Relaxed structures from a DFT study of interstitial He at the Lomer edge dislocation in C (Fd-3m)

They can include metastable forms and reference structures, such as a clean host or a free molecule. Learned potentials proposed many of the starting structures, and made any amorphous part.

The defect in the dipole's cell (C560He, charge -2, net moment 2 μB), relaxed in r2SCAN:
561
Lattice="12.608 -12.6352 -1.2587 12.6073 12.6352 1.2585 0 0 10.0687" pbc="T T T"
C 12.624 -11.263 0.001
C 13.989 -10.377 0
C 11.489 -10.319 0.005
C 12.911 -7.662 0
C 15.441 -7.694 0.001
C 7.975 -7.571 0
C 10.438 -7.628 0
C 11.684 -6.756 0
C 14.183 -6.772 0
C 16.737 -6.793 0.002
C 6.722 -6.739 0
C 9.222 -6.741 0
C 5.482 -4.233 0
C 7.96 -4.232 -0.001
C 10.392 -4.132 0
C 12.853 -4.072 0
C 15.387 -4.042 0.004
C 17.973 -4.011 0.021
C 20.613 -3.947 -0.016
C 6.722 -3.434 -0.001
C 4.313 -3.306 -0.001
C 9.13 -3.305 -0.001
C 11.548 -3.19 0
C 14.044 -3.152 0.001
C 16.609 -3.104 0.005
C 22.014 -3.058 -0.012
C 19.236 -3.021 -0.008
C 5.925 -0.848 -0.001
C 7.522 -0.847 -0.001
C 1 -0.464 0
C 3.504 -0.544 0
C 9.945 -0.544 -0.001
C 12.455 -0.472 -0.001
C 14.986 -0.429 -0.001
C 23.695 -0.403 0.002
C 17.592 -0.332 -0.003
C 21.127 -0.284 -0.019
C 19.284 -2.083 1.245
C 20.914 -1.17 1.241
C 12.481 -12.152 1.258
C 14.071 -9.483 1.258
C 11.576 -9.429 1.258
C 12.872 -8.557 1.258
C 15.409 -8.605 1.258
C 10.405 -8.497 1.258
C 6.721 -5.903 1.258
C 9.22 -5.894 1.258
C 11.681 -5.874 1.258
C 14.18 -5.866 1.259
C 16.734 -5.869 1.265
C 19.316 -5.846 1.258
C 5.469 -5.069 1.258
C 7.973 -5.068 1.258
C 10.43 -5.003 1.258
C 12.898 -4.968 1.258
C 15.427 -4.954 1.26
C 18.001 -4.927 1.265
C 6.722 -2.625 1.258
C 4.379 -2.439 1.258
C 9.065 -2.438 1.258
C 11.46 -2.297 1.258
C 13.965 -2.255 1.258
C 16.559 -2.193 1.259
C 22.081 -2.173 1.253
C 5.638 -1.675 1.258
C 7.807 -1.675 1.258
C 3.321 -1.433 1.258
C 10.126 -1.432 1.258
C 12.596 -1.359 1.258
C 15.128 -1.313 1.258
C 23.539 -1.293 1.257
C 17.761 -1.201 1.257
C 5.172 1.19 1.258
C 8.274 1.193 1.258
C 2.543 1.314 1.258
C 10.907 1.314 1.258
C 13.442 1.362 1.258
C 15.92 1.427 1.257
C 22.772 1.458 1.263
C 18.253 1.657 1.252
C 20.43 1.67 1.253
C 6.723 2.078 1.258
C 3.979 2.185 1.258
C 9.466 2.19 1.258
C 12.069 2.258 1.258
C 14.583 2.296 1.258
C 16.99 2.425 1.256
C 21.689 2.444 1.259
C 19.337 2.614 1.255
C 5.421 4.904 1.258
C 8.012 4.913 1.257
C 10.601 4.956 1.257
C 13.141 4.971 1.257
C 15.617 4.998 1.258
C 18.077 5.06 1.258
C 6.713 5.851 1.257
C 9.292 5.868 1.256
C 11.859 5.871 1.257
C 14.366 5.875 1.258
C 16.83 5.889 1.258
C 15.656 8.502 1.258
C 10.637 8.618 1.255
C 13.19 8.569 1.258
C 14.501 9.447 1.258
C 11.999 9.498 1.257
C 12.624 -11.263 2.515
C 13.988 -10.377 2.515
C 11.489 -10.319 2.51
C 12.91 -7.663 2.516
C 15.44 -7.695 2.516
C 7.975 -7.571 2.516
C 10.437 -7.628 2.516
C 11.684 -6.756 2.516
C 14.183 -6.773 2.516
C 16.735 -6.796 2.516
C 6.722 -6.739 2.516
C 9.222 -6.741 2.516
C 5.481 -4.233 2.516
C 7.961 -4.232 2.516
C 10.393 -4.132 2.516
C 12.856 -4.071 2.516
C 15.395 -4.039 2.516
C 17.992 -3.985 2.516
C 20.627 -3.956 2.516
C 6.721 -3.434 2.516
C 4.312 -3.306 2.516
C 9.131 -3.304 2.516
C 11.55 -3.19 2.516
C 14.051 -3.15 2.516
C 16.628 -3.096 2.516
C 22.009 -3.074 2.516
C 19.306 -2.993 2.516
C 5.924 -0.848 2.516
C 7.521 -0.847 2.516
C 0.993 -0.467 2.516
C 3.502 -0.544 2.516
C 9.946 -0.544 2.516
C 12.457 -0.472 2.516
C 14.991 -0.427 2.516
C 23.678 -0.413 2.516
C 17.602 -0.323 2.516
C 21.068 -0.309 2.516
C 5.004 0.313 2.516
C 8.443 0.314 2.516
C 2.401 0.428 2.516
C 11.048 0.428 2.516
C 13.582 0.474 2.516
C 16.1 0.54 2.516
C 22.585 0.567 2.516
C 18.538 0.834 2.516
C 20.145 0.844 2.516
C 6.722 3.002 2.516
C 4.044 3.089 2.517
C 9.399 3.095 2.516
C 11.984 3.154 2.516
C 14.492 3.189 2.516
C 16.922 3.293 2.516
C 21.749 3.308 2.516
C 19.333 3.423 2.516
C 5.407 3.971 2.517
C 8.032 3.978 2.516
C 10.635 4.042 2.516
C 13.184 4.073 2.516
C 15.655 4.126 2.516
C 18.092 4.222 2.516
C 20.572 4.228 2.516
C 16.829 6.738 2.516
C 9.289 6.798 2.514
C 11.859 6.78 2.516
C 14.366 6.759 2.516
C 15.618 7.631 2.516
C 8.002 7.749 2.51
C 10.603 7.702 2.514
C 13.145 7.671 2.516
C 14.591 10.34 2.517
C 12.083 10.39 2.517
C 13.459 11.281 2.517
C 12.488 -12.15 3.773
C 14.072 -9.483 3.774
C 11.575 -9.43 3.772
C 12.872 -8.557 3.773
C 15.409 -8.605 3.774
C 10.406 -8.496 3.773
C 6.721 -5.903 3.775
C 9.22 -5.895 3.774
C 11.681 -5.875 3.774
C 14.18 -5.866 3.773
C 16.734 -5.869 3.768
C 19.316 -5.846 3.775
C 5.469 -5.069 3.775
C 7.973 -5.068 3.775
C 10.43 -5.003 3.774
C 12.898 -4.968 3.774
C 15.427 -4.954 3.772
C 18.001 -4.927 3.767
C 6.722 -2.625 3.775
C 4.379 -2.439 3.775
C 9.065 -2.438 3.775
C 11.46 -2.297 3.775
C 13.965 -2.255 3.774
C 16.559 -2.193 3.773
C 22.081 -2.173 3.779
C 19.284 -2.083 3.787
C 5.638 -1.675 3.775
C 7.807 -1.675 3.775
C 3.321 -1.433 3.775
C 10.126 -1.432 3.775
C 12.596 -1.36 3.774
C 15.128 -1.313 3.774
C 23.539 -1.293 3.775
C 17.761 -1.201 3.775
C 20.914 -1.171 3.792
C 5.172 1.19 3.775
C 8.274 1.192 3.775
C 2.543 1.313 3.775
C 10.907 1.314 3.775
C 13.442 1.361 3.775
C 15.92 1.427 3.776
C 22.772 1.458 3.77
C 18.253 1.657 3.78
C 20.43 1.67 3.779
C 6.723 2.077 3.775
C 3.979 2.185 3.775
C 9.466 2.19 3.775
C 12.069 2.258 3.775
C 14.583 2.296 3.775
C 16.99 2.425 3.777
C 21.689 2.443 3.774
C 19.337 2.614 3.777
C 5.421 4.903 3.775
C 8.012 4.912 3.775
C 10.601 4.956 3.775
C 13.141 4.97 3.775
C 15.617 4.998 3.775
C 18.077 5.06 3.774
C 6.715 5.851 3.775
C 9.292 5.867 3.775
C 11.859 5.871 3.775
C 14.366 5.875 3.775
C 16.83 5.889 3.775
C 15.655 8.502 3.775
C 10.636 8.613 3.775
C 13.187 8.568 3.775
C 14.498 9.446 3.775
C 11.992 9.495 3.775
C 12.628 -11.261 5.032
C 13.99 -10.377 5.033
C 11.493 -10.316 5.028
C 12.91 -7.663 5.032
C 15.44 -7.694 5.031
C 7.976 -7.57 5.033
C 10.438 -7.628 5.032
C 11.684 -6.757 5.033
C 14.183 -6.773 5.032
C 16.736 -6.793 5.03
C 6.722 -6.738 5.033
C 9.222 -6.741 5.033
C 5.482 -4.233 5.033
C 7.961 -4.232 5.033
C 10.392 -4.133 5.033
C 12.852 -4.072 5.032
C 15.387 -4.042 5.029
C 17.973 -4.011 5.012
C 20.614 -3.947 5.048
C 6.722 -3.434 5.033
C 4.313 -3.306 5.033
C 9.13 -3.305 5.033
C 11.548 -3.191 5.033
C 14.044 -3.152 5.032
C 16.609 -3.104 5.027
C 22.014 -3.058 5.044
C 19.236 -3.021 5.04
C 5.925 -0.848 5.033
C 7.522 -0.847 5.033
C 1 -0.465 5.033
C 3.504 -0.544 5.033
C 9.945 -0.544 5.033
C 12.455 -0.472 5.033
C 14.986 -0.429 5.033
C 23.695 -0.404 5.03
C 17.592 -0.332 5.036
C 5.005 0.313 5.033
C 8.443 0.314 5.033
C 2.404 0.429 5.033
C 11.048 0.428 5.033
C 13.582 0.473 5.033
C 16.1 0.536 5.033
C 22.607 0.589 5.014
C 18.543 0.822 5.043
C 20.161 0.844 5.043
C 6.722 3.002 5.034
C 4.044 3.089 5.033
C 9.399 3.095 5.034
C 11.984 3.154 5.034
C 14.493 3.189 5.034
C 16.92 3.295 5.034
C 21.752 3.311 5.031
C 19.333 3.428 5.033
C 5.407 3.971 5.033
C 8.032 3.978 5.034
C 10.635 4.042 5.034
C 13.184 4.073 5.034
C 15.655 4.127 5.033
C 18.091 4.224 5.033
C 20.573 4.23 5.032
C 16.829 6.738 5.033
C 9.289 6.798 5.036
C 11.859 6.78 5.034
C 14.366 6.759 5.033
C 15.618 7.631 5.033
C 8.002 7.749 5.039
C 10.603 7.702 5.036
C 13.145 7.671 5.033
C 14.591 10.34 5.033
C 12.083 10.39 5.033
C 13.459 11.281 5.033
C 21.127 -0.284 5.052
C 12.494 -12.149 6.292
C 14.072 -9.482 6.292
C 11.575 -9.43 6.292
C 12.873 -8.557 6.292
C 15.41 -8.603 6.292
C 10.407 -8.495 6.292
C 6.721 -5.903 6.292
C 9.22 -5.895 6.292
C 11.681 -5.875 6.292
C 14.179 -5.867 6.291
C 16.732 -5.87 6.287
C 19.312 -5.846 6.293
C 5.469 -5.069 6.292
C 7.973 -5.068 6.292
C 10.429 -5.003 6.292
C 12.896 -4.969 6.291
C 15.424 -4.955 6.29
C 17.994 -4.933 6.286
C 6.723 -2.626 6.292
C 4.382 -2.439 6.292
C 9.064 -2.438 6.292
C 11.456 -2.297 6.292
C 13.95 -2.255 6.291
C 16.512 -2.195 6.289
C 19.028 -2.198 6.272
C 22.144 -2.132 6.295
C 5.64 -1.676 6.292
C 7.807 -1.675 6.292
C 3.326 -1.432 6.292
C 10.124 -1.432 6.292
C 12.59 -1.361 6.292
C 15.109 -1.319 6.291
C 17.717 -1.25 6.282
C 23.58 -1.294 6.292
C 21.133 -1.062 6.3
C 5.173 1.191 6.292
C 8.275 1.192 6.292
C 2.545 1.314 6.292
C 10.907 1.313 6.292
C 13.442 1.361 6.292
C 15.922 1.425 6.292
C 22.783 1.469 6.286
C 18.255 1.662 6.295
C 20.438 1.686 6.294
C 6.723 2.077 6.292
C 3.98 2.185 6.292
C 9.466 2.19 6.292
C 12.069 2.258 6.292
C 14.584 2.294 6.292
C 16.989 2.426 6.292
C 21.697 2.452 6.288
C 19.338 2.621 6.292
C 5.421 4.904 6.291
C 8.012 4.913 6.292
C 10.601 4.956 6.293
C 13.142 4.971 6.292
C 15.617 4.998 6.292
C 18.077 5.061 6.292
C 6.713 5.851 6.293
C 9.292 5.868 6.294
C 11.859 5.871 6.293
C 14.366 5.875 6.292
C 16.83 5.89 6.292
C 15.656 8.502 6.292
C 10.637 8.618 6.295
C 13.19 8.569 6.291
C 14.501 9.447 6.292
C 11.999 9.498 6.293
C 12.112 10.398 7.55
C 12.628 -11.261 7.552
C 13.991 -10.376 7.551
C 11.493 -10.316 7.556
C 12.91 -7.663 7.551
C 15.441 -7.693 7.551
C 7.976 -7.57 7.551
C 10.438 -7.628 7.551
C 11.684 -6.756 7.551
C 14.183 -6.772 7.551
C 16.737 -6.792 7.551
C 6.722 -6.738 7.551
C 9.222 -6.741 7.551
C 5.483 -4.233 7.551
C 7.96 -4.232 7.551
C 10.391 -4.133 7.551
C 12.849 -4.072 7.551
C 15.379 -4.044 7.551
C 17.957 -4.023 7.551
C 20.603 -3.935 7.551
C 6.722 -3.434 7.551
C 4.314 -3.306 7.551
C 9.13 -3.305 7.551
C 11.546 -3.191 7.551
C 14.038 -3.153 7.551
C 16.593 -3.107 7.551
C 19.18 -3.027 7.551
C 22.021 -3.042 7.551
He 19.425 -0.913 7.551
C 5.926 -0.848 7.551
C 7.522 -0.848 7.551
C 1.007 -0.463 7.551
C 3.507 -0.543 7.551
C 9.944 -0.544 7.551
C 12.454 -0.472 7.551
C 14.981 -0.43 7.551
C 23.714 -0.396 7.551
C 17.573 -0.33 7.551
C 21.218 -0.233 7.551
C 5.006 0.313 7.551
C 8.443 0.314 7.551
C 2.407 0.429 7.551
C 11.047 0.428 7.551
C 13.581 0.472 7.551
C 16.101 0.53 7.551
C 22.628 0.605 7.551
C 18.532 0.841 7.551
C 20.195 0.874 7.551
C 6.722 3.002 7.551
C 4.044 3.09 7.551
C 9.399 3.095 7.551
C 11.984 3.153 7.551
C 14.493 3.188 7.551
C 16.921 3.295 7.551
C 21.753 3.313 7.551
C 19.334 3.43 7.551
C 5.407 3.971 7.551
C 8.031 3.979 7.551
C 10.635 4.042 7.551
C 13.184 4.073 7.551
C 15.655 4.127 7.551
C 18.091 4.225 7.551
C 20.574 4.231 7.551
C 16.83 6.738 7.55
C 9.288 6.801 7.553
C 11.859 6.781 7.551
C 14.366 6.759 7.55
C 15.619 7.631 7.55
C 10.603 7.706 7.553
C 13.146 7.672 7.551
C 7.998 7.755 7.557
C 14.601 10.341 7.55
C 13.473 11.282 7.55
C 12.488 -12.15 8.811
C 14.072 -9.482 8.81
C 11.575 -9.43 8.813
C 12.873 -8.557 8.811
C 15.41 -8.603 8.81
C 10.407 -8.495 8.812
C 6.721 -5.903 8.81
C 9.22 -5.895 8.81
C 11.681 -5.875 8.81
C 14.179 -5.866 8.811
C 16.732 -5.87 8.815
C 19.312 -5.846 8.809
C 5.469 -5.069 8.81
C 7.973 -5.068 8.81
C 10.429 -5.003 8.81
C 12.897 -4.968 8.81
C 15.424 -4.954 8.811
C 17.994 -4.933 8.815
C 6.723 -2.625 8.809
C 4.382 -2.439 8.81
C 9.064 -2.438 8.809
C 11.456 -2.297 8.81
C 13.95 -2.255 8.81
C 16.512 -2.195 8.812
C 19.028 -2.198 8.83
C 22.144 -2.132 8.806
C 5.64 -1.676 8.809
C 7.807 -1.675 8.809
C 3.326 -1.432 8.81
C 10.124 -1.432 8.809
C 12.59 -1.361 8.81
C 15.109 -1.319 8.811
C 17.717 -1.25 8.819
C 23.58 -1.293 8.809
C 21.133 -1.062 8.801
C 5.173 1.191 8.809
C 8.274 1.192 8.809
C 2.546 1.315 8.81
C 10.907 1.313 8.809
C 13.442 1.361 8.809
C 15.922 1.425 8.809
C 22.783 1.469 8.816
C 18.255 1.662 8.806
C 20.438 1.686 8.808
C 6.723 2.078 8.809
C 3.98 2.185 8.809
C 9.466 2.19 8.809
C 12.069 2.258 8.809
C 14.584 2.294 8.809
C 16.989 2.426 8.81
C 21.697 2.453 8.813
C 19.338 2.621 8.809
C 5.421 4.904 8.809
C 8.011 4.913 8.809
C 10.601 4.956 8.809
C 13.142 4.971 8.809
C 15.617 4.999 8.809
C 18.077 5.061 8.809
C 6.712 5.851 8.809
C 9.292 5.868 8.809
C 11.859 5.871 8.809
C 14.366 5.875 8.809
C 16.83 5.89 8.809
C 15.658 8.502 8.809
C 10.638 8.623 8.809
C 13.193 8.57 8.809
C 14.504 9.447 8.809
C 12.007 9.501 8.809
C 5.005 0.313 10.068
C 8.443 0.314 10.068
C 2.404 0.429 10.069
C 11.048 0.428 10.068
C 13.582 0.473 10.069
C 16.1 0.536 10.068
C 22.608 0.589 10.087
C 18.543 0.822 10.058
C 20.161 0.844 10.058
C 6.722 3.002 10.068
C 4.044 3.09 10.068
C 9.399 3.095 10.068
C 11.984 3.154 10.068
C 14.493 3.189 10.068
C 16.92 3.295 10.067
C 21.752 3.312 10.07
C 19.333 3.428 10.068
C 5.407 3.972 10.068
C 8.031 3.979 10.068
C 10.635 4.042 10.068
C 13.184 4.073 10.068
C 15.655 4.127 10.068
C 18.091 4.224 10.068
C 20.574 4.23 10.069
C 16.83 6.738 10.068
C 9.288 6.801 10.065
C 11.859 6.781 10.067
C 14.366 6.759 10.068
C 15.619 7.631 10.068
C 10.603 7.706 10.066
C 13.146 7.672 10.068
C 7.998 7.755 10.061
C 14.601 10.341 10.068
C 12.112 10.398 10.069
C 13.473 11.282 10.068
